Calculations on the Cd_Ga-V_P associate in gallium phosphide (charge -2, atom: P with 3 Ga at 2.32 to 2.33 Å and 1 Cd at 2.59 Å, 2.6 Å from the defect) with r²SCAN ΔSCF (remark: such values missed their lab check, which had only other elements; one k-point can split like atoms by about 0.3 eV) yield a P 2p core-level binding energy shift from the defect-free crystal of -1.03 eV, an initial-state P 2p binding-energy shift with respect to the pristine crystal of -0.97 eV and a screening contribution to the P 2p binding-energy shift with respect to the pristine crystal of -0.06 eV.